Calculated properties

Ca<sub>3</sub>LaSb<sub>3</sub> [P2<sub>1</sub>3] was studied in HSEsol, where its formation energy per atom equals -1.28 eV/atom.